[scalar-relativistic r2SCAN] an isolated pair of neutral Sr and In atoms, lowest electronic state found, classical scattering by the repulsive part of the potential, by centre-of-mass energy (remark: not checked against measurements): σMT(E = 100 eV) = 5.27 Å², σMT(E = 300 eV) = 3.23 Å², σMT(E = 1000 eV) = 1.81 Å², σMT(E = 3000 eV) = 0.953 Å²
[scalar-relativistic MP2] pair of neutral K and Xe atoms in vacuum, lowest-energy electronic solution found, classical scattering integral over the repulsive part of the pair potential, energy as ECM (remark: not checked against measurements): σMT(E = 100 eV) = 5.38 Å², σMT(E = 300 eV) = 3.06 Å², σMT(E = 1000 eV) = 1.48 Å², σMT(E = 3000 eV) = 0.719 Å²
[scalar-relativistic MP2] pair of neutral As and Mo atoms in vacuum, lowest-energy electronic solution found, classical scattering integral over the repulsive part of the pair potential, energy as ECM (remark: not checked against measurements; less sure, as one determinant describes the pair poorly): σMT(E = 100 eV) = 4.48 Å², σMT(E = 300 eV) = 2.79 Å², σMT(E = 1000 eV) = 1.49 Å²
[scalar-relativistic Hartree-Fock] pair of neutral B and Pd atoms in vacuum, lowest-energy electronic solution found, classical scattering integral over the repulsive part of the pair potential, energy as ECM (remark: not checked against measurements): σMT(E = 100 eV) = 2.28 Å², σMT(E = 300 eV) = 1.37 Å², σMT(E = 1000 eV) = 0.631 Å², σMT(E = 3000 eV) = 0.273 Å²
[scalar-relativistic LDA] pair of neutral Si and Ta atoms in vacuum, lowest-energy electronic solution found, classical scattering integral over the repulsive part of the pair potential, energy as ECM (remark: not checked against measurements): σMT(E = 100 eV) = 3.86 Å², σMT(E = 300 eV) = 2.39 Å², σMT(E = 1000 eV) = 1.23 Å², σMT(E = 3000 eV) = 0.629 Å²
[scalar-relativistic LDA] an isolated pair of neutral Cr and Ni atoms, lowest electronic state found, classical scattering by the repulsive part of the potential, by centre-of-mass energy (remark: not checked against measurements): σMT(E = 100 eV) = 3.00 Å², σMT(E = 300 eV) = 1.88 Å², σMT(E = 1000 eV) = 1.02 Å², σMT(E = 3000 eV) = 0.540 Å²
[scalar-relativistic CCSD(T)] pair of neutral Zr and I atoms in vacuum, lowest-energy electronic solution found, classical scattering integral over the repulsive part of the pair potential, energy as ECM (remark: not checked against measurements; less sure, as one determinant describes the pair poorly): σMT(E = 100 eV) = 5.82 Å², σMT(E = 300 eV) = 3.57 Å², σMT(E = 1000 eV) = 1.91 Å², σMT(E = 3000 eV) = 1.03 Å²
[scalar-relativistic PBE0] an isolated pair of neutral Ti and Hg atoms, lowest electronic state found, classical scattering by the repulsive part of the potential, by centre-of-mass energy (remark: not checked against measurements): σMT(E = 100 eV) = 4.61 Å², σMT(E = 300 eV) = 2.86 Å², σMT(E = 1000 eV) = 1.59 Å², σMT(E = 3000 eV) = 0.852 Å²
[scalar-relativistic CCSD(T)] pair of neutral Y and Ir atoms in vacuum, lowest-energy electronic solution found, classical scattering integral over the repulsive part of the pair potential, energy as ECM (remark: not checked against measurements): σMT(E = 100 eV) = 4.83 Å², σMT(E = 300 eV) = 3.27 Å²
[scalar-relativistic CCSD(T)] pair of neutral S and Ag atoms in vacuum, lowest-energy electronic solution found, classical scattering integral over the repulsive part of the pair potential, energy as ECM (remark: not checked against measurements): σMT(E = 100 eV) = 3.74 Å², σMT(E = 300 eV) = 2.35 Å², σMT(E = 1000 eV) = 1.25 Å², σMT(E = 3000 eV) = 0.605 Å²
[scalar-relativistic CCSD(T)] pair of neutral Cl and Cd atoms in vacuum, lowest-energy electronic solution found, classical scattering integral over the repulsive part of the pair potential, energy as ECM (remark: not checked against measurements): σMT(E = 100 eV) = 4.04 Å², σMT(E = 300 eV) = 2.45 Å², σMT(E = 1000 eV) = 1.31 Å²
[scalar-relativistic ωB97M-V] pair of neutral Y and Pb atoms in vacuum, lowest-energy electronic solution found, classical scattering integral over the repulsive part of the pair potential, energy as ECM (remark: not checked against measurements): σMT(E = 100 eV) = 5.80 Å², σMT(E = 300 eV) = 3.64 Å², σMT(E = 1000 eV) = 2.06 Å², σMT(E = 3000 eV) = 1.13 Å²